Ir (Fm-3m), free-standing 1.16 nm thick (100) film, 6 atomic layers, with 6.7 N atoms/nm² adsorbed in an ordered layer on the top face, 300 K, current along [011]; PBEsol + non-self-consistent spin-orbit coupling on rescaled r2SCAN geometries (remark: not checked against measurements); width-normalized ballistic conductance: 16.8 G₀/nm; G_ballistic/A: 1.13 ×10¹⁵ S/m²; ballistic conductance per unit area relative to bulk: 0.581; CRTA conductivity divided by the bulk value at identical τ: 0.349; ballistic conductance ratio G/G_clean (same crystallographic direction): 0.773
Ru (P6_3/mmc, no. 194), freestanding 1.22-nm-thick (11-20)-oriented thin film, 9-layer slab at 300 K, current in the [0001] direction; RPBE on rescaled r2SCAN geometries (remark: not checked against measurements; functionals differ widely on its moments); width-normalized ballistic conductance: 16.4 G₀/nm; G_ballistic/A: 1.03 ×10¹⁵ S/m²; ballistic conductance per unit area relative to bulk: 0.626; CRTA conductivity divided by the bulk value at identical τ: 0.349; majority-spin fraction of the ballistic conductance: 53 %
NiAl (Pm-3m, no. 221), freestanding 0.72-nm-thick (100)-oriented thin film, 5 atomic planes, Al termination on each side, ordered O adsorption on the top surface at 6.1 atoms nm⁻², [011] transport at 300 K; RPBE on rescaled r2SCAN geometries (remark: not checked against measurements); width-normalised ballistic conductance for a chemical potential shift of -0.2 eV: 7.64 G₀/nm; width-normalised ballistic conductance for a chemical potential shift of -0.1 eV: 7.62 G₀/nm; width-normalised ballistic conductance for a chemical potential shift of +0.1 eV: 9.29 G₀/nm; width-normalised ballistic conductance for a chemical potential shift of +0.2 eV: 9.24 G₀/nm
Mo (Im-3m), free-standing 2.9 nm thick (110) film, 13 atomic layers, 300 K, current along [001]; r²SCAN (remark: not checked against measurements); width-normalized ballistic conductance: 47.7 G₀/nm; G_ballistic/A: 1.27 ×10¹⁵ S/m²; ballistic conductance per unit area relative to bulk: 1.03; CRTA conductivity divided by the bulk value at identical τ: 0.933
Rh (Fm-3m, no. 225), freestanding 1.14-nm-thick (100)-oriented thin film, 6 atomic layers thick, top surface covered by an ordered oxygen overlayer at 6.9 atoms nm⁻², T = 300 K, current ∥ [011]; RPBE on rescaled r2SCAN geometries (remark: not checked against measurements); width-normalized ballistic conductance: 19.0 G₀/nm; G_ballistic/A: 1.27 ×10¹⁵ S/m²; ballistic conductance per unit area relative to bulk: 0.564; CRTA conductivity divided by the bulk value at identical τ: 0.357; ballistic conductance ratio G/G_clean (same crystallographic direction): 0.708
CoSi2 (Fm-3m, no. 225), freestanding 0.82-nm-thick (111)-oriented thin film, atomic layers: 8, termination: Si on both faces, as-cut spacing to next Si layer: 1.53 Å, temperature: 300 K, transport direction: [10-1]; PBEsol on rescaled r2SCAN geometries (remark: not checked against measurements); width-normalised ballistic conductance for a chemical potential shift of -0.2 eV: 8.10 G₀/nm; width-normalised ballistic conductance for a chemical potential shift of -0.1 eV: 7.24 G₀/nm; width-normalised ballistic conductance for a chemical potential shift of +0.1 eV: 7.07 G₀/nm; width-normalised ballistic conductance for a chemical potential shift of +0.2 eV: 7.38 G₀/nm
Cu (Fm-3m, no. 225), freestanding 1.24-nm-thick (111)-oriented thin film, 6-layer slab at 300 K, current in the [10-1] direction; RPBE on rescaled r2SCAN geometries (remark: not checked against measurements); width-normalized ballistic conductance: 18.8 G₀/nm; G_ballistic/A: 1.14 ×10¹⁵ S/m²; ballistic conductance per unit area relative to bulk: 1.02; CRTA conductivity divided by the bulk value at identical τ: 0.983
PtAl (P213), free-standing 0.24 nm thick (100) film, 2 atomic layers, both faces Al/Pt-terminated and cut 0.92 Å above the next Al/Pt layer, 300 K, current along the more conductive in-plane <100> axis; r²SCAN (remark: not checked against measurements); width-normalized ballistic conductance: 4.09 G₀/nm; G_ballistic/A: 1.30 ×10¹⁵ S/m²; ballistic conductance per unit area relative to bulk: 6.42; CRTA conductivity divided by the bulk value at identical τ: 12.3
Al3Sc (Pm-3m, no. 221), freestanding 2.36-nm-thick (111)-oriented thin film, 10-layer slab at 300 K, current in the [1-21] direction; PBEsol on rescaled r2SCAN geometries (remark: not checked against measurements); width-normalized ballistic conductance: 12.0 G₀/nm; G_ballistic/A: 0.395 ×10¹⁵ S/m²; ballistic conductance per unit area relative to bulk: 0.696; CRTA conductivity divided by the bulk value at identical τ: 0.419
MoP (P-6m2), free-standing 0.84 nm thick (10-10) film, 6 atomic layers, unlike faces with the top one P-terminated, with 9.7 H atoms/nm² adsorbed in an ordered layer on the top face, 300 K, current along [1-210]; PBEsol on rescaled r2SCAN geometries (remark: not checked against measurements); width-normalised ballistic conductance for a chemical potential shift of -0.2 eV: 6.17 G₀/nm; width-normalised ballistic conductance for a chemical potential shift of -0.1 eV: 6.22 G₀/nm; width-normalised ballistic conductance for a chemical potential shift of +0.1 eV: 7.98 G₀/nm; width-normalised ballistic conductance for a chemical potential shift of +0.2 eV: 7.08 G₀/nm
RhAl (Pm-3m), free-standing 1.05 nm thick (110) film, 5 atomic layers, with 8 H atoms/nm² adsorbed in an ordered layer on the top face, 300 K, current along [001]; RPBE on rescaled r2SCAN geometries (remark: not checked against measurements); width-normalized ballistic conductance: 7.34 G₀/nm; G_ballistic/A: 0.533 ×10¹⁵ S/m²; ballistic conductance per unit area relative to bulk: 1.11; CRTA conductivity divided by the bulk value at identical τ: 1.01; ballistic conductance ratio G/G_clean (same crystallographic direction): 0.814
CuAl2 (I4/mcm), free-standing 1.84 nm thick (110) film, 17 atomic layers, both faces Al-terminated and cut 1.35 Å above the next Al layer, with 4.9 F atoms/nm² adsorbed in an ordered layer on the top face, 300 K, current along [1-1-1]; r²SCAN (remark: not checked against measurements); width-normalized ballistic conductance: 13.9 G₀/nm; G_ballistic/A: 0.585 ×10¹⁵ S/m²; ballistic conductance per unit area relative to bulk: 0.612; CRTA conductivity divided by the bulk value at identical τ: 0.439; ballistic conductance ratio G/G_clean (same crystallographic direction): 0.776
MoSi2 (I4/mmm), free-standing 0.59 nm thick (101) film, 6 atomic layers, both faces Si-terminated and cut 0.99 Å above the next Mo layer, with 7.4 F atoms/nm² adsorbed in an ordered layer on the top face, 300 K, current along [1-1-1]; r²SCAN (remark: not checked against measurements); width-normalized ballistic conductance: 2.80 G₀/nm; G_ballistic/A: 0.366 ×10¹⁵ S/m²; ballistic conductance per unit area relative to bulk: 2.70; CRTA conductivity divided by the bulk value at identical τ: 1.57; ballistic conductance ratio G/G_clean (same crystallographic direction): 0.605